Calculated properties

With DFT-LDA, we obtain for Al3P2As in P3m1 a hole conductivity effective mass (directional harmonic mean) of 0.311 mₑ, a modulus of rigidity (Hill average) of 47.03 GPa, an E<sub>VRH</sub> of 118.8 GPa, an elastic stiffness c11 of 155.4 GPa and an elastic stiffness c12 of 52.58 GPa.